Calculated properties

According to HSE06 hybrid DFT, InAl3Sb2As2 (R3m) (remark: doubtful: it includes the strain energy of another functional's geometry) has a formation energy of -0.35 eV per atom.
According to DFT (PBEsol), ScNi₅ (P6/mmm) has a formation energy of -0.29 eV per atom.
At the BEEF-vdW level, TiSn₂NbSe₈ (P3m1) shows a formation energy of -0.59 eV per atom.
At the HSE06 hybrid DFT level, W₄Ag (I4/m) shows a formation energy of 0.57 eV per atom.
At the PET-OMat-S (machine-learned potential) level, dicobalt carbide (P3̄1m) shows a formation energy of 0.12 eV per atom. Experiment gives Co2C (Pnnm) a formation enthalpy of 0.0577 eV/atom (298 K).
At the r2SCAN+D3(BJ)-ATM level, C10H10Cl4N2Zn (P21/c) shows a formation energy of -0.36 eV per atom.
At the r2SCAN meta-GGA level, ZrSn3O8 (Cm) shows a formation energy of -2.23 eV per atom.
At the WC level, Ba₃Ga₂O₆ (I4/mmm) (remark: doubtful: it includes the strain energy of another functional's geometry) shows a formation energy of -2.51 eV per atom.
According to DFT (PBEsol), In4Bi (Cmce) has a formation energy of 0.05 eV per atom.
At the OFR2 level, Ag₄AlGa₃Se₈ (C2) (remark: doubtful: it includes the strain energy of another functional's geometry) shows a formation energy of -0.51 eV per atom.
At the TPSS level, Cs2LiInCl6 (Fm-3m) shows a formation energy of -1.70 eV per atom.
According to r2SCAN meta-GGA, Rb₂NiCl₅ (I4mm) has a formation energy of -1.55 eV per atom.
At the HSE06 hybrid DFT level, Sc₄P₃Bi (Pm3̄m) shows a formation energy of -1.33 eV per atom.
At the DFT (PBEsol) level, TiAgCoCu (Pmmm) shows a formation energy of 0.04 eV per atom.
At the r2SCAN+rVV10 level, Fe₂MoTe₆ (C2/m) (remark: doubtful: the cells may differ in a second way, such as a distortion that only some of them made, so their differences needn't come from the stated change) shows a formation energy of -0.01 eV per atom.
According to r2SCAN-L, HfZrSi₂C₄ (P3m1) has a formation energy of -0.16 eV per atom.
According to HSE06 hybrid DFT, Zr₂CrTi₂Mn (Cmcm) (remark: doubtful: it relaxed to a cell whose proportions differ from the given one's by over 8%) has a formation energy of 0.44 eV per atom.
At the PET-OMat-S (machine-learned potential) level, Fe₃CoNi₄ (P4/mmm) shows a formation energy of -0.05 eV per atom.
At the DFT (PBEsol) level, La₄ZnAg₅ (Amm2) shows a formation energy of -0.27 eV per atom.
According to DFT-LDA, Cd₃Hg₃S₂Te₄ (P3m1) (remark: doubtful: it includes the strain energy of another functional's geometry) has a formation energy of -0.29 eV per atom.
According to PET-OMat-S (machine-learned potential), MgFePdPt (Pmmm) has a formation energy of -0.41 eV per atom.
At the rSCAN level, CsLi₃Ta₄O₁₂ (Im3̄) (remark: doubtful: it includes the strain energy of another functional's geometry) shows a formation energy of -2.78 eV per atom.
At the DFT (PBEsol) level, Pd₃AgSn₂Sb₆ (R3̄) shows a formation energy of -0.23 eV per atom.
At the SOGGA level, RhPt₅Ni₄ (P4/mmm) (remark: doubtful: it includes the strain energy of another functional's geometry) shows a formation energy of -0.06 eV per atom.
According to PET-OMAD-S (machine-learned potential), Pb₃S₂Se (C2/c) has a formation energy of -0.54 eV per atom.
According to SevenNet-l3i5 (machine-learned potential), SrAg2BiF8 (P-1) has a formation energy of -2.28 eV per atom.
At the WC level, YSc2GaC (P4/mmm) (remark: doubtful: it includes the strain energy of another functional's geometry) shows a formation energy of -0.64 eV per atom.
According to DFT (PBEsol), VRhAu (I4mm) has a formation energy of -0.17 eV per atom.
According to RPA@r2SCAN, KLiZn₃O₄ (Cm) has a formation energy of -1.77 eV per atom.
At the HSE06 hybrid DFT level, Ru₆Co₄CuNi (P3m1) (remark: doubtful: it includes the strain energy of another functional's geometry) shows a formation energy of 0.04 eV per atom.
According to DFT (PBEsol), In₂Ga₂Te₃S (Cmmm) has a formation energy of -0.32 eV per atom.
At the r2SCAN meta-GGA level, CrNi2Al (Pm-3m) (remark: not the ground state) shows a formation energy of -0.28 eV per atom.